Simulation summary

crystal & space group & case & theory & result \\
\hline
monoclinic ZrVO4 & P2/c, No. 13 & - & hybrid DFT (HSE06) & net spin moment 0.00 Bohr magnetons per atom \\
tetragonal NaAl12 & I4/mmm, No. 139 & (321) slab & DFT (r2SCAN) & E_surf 0.86 J m-2 \\